Calculated properties

r2SCAN gives Nb3Cr3N (Fd-3m) a volume per atom of 13.4 Å^3/atom.